MACE-MPA-0 (machine-learned potential) predicts that wurtzite ZnTe(11-20) (space group P63mc, No. 186) (10.9 Å thick film) has a surface energy of 0.16 J/m². In the lab, ZnTe (F-43m) shows a surface energy of 0.56 J/m² ((110) face, fracture energy, fracture experiments).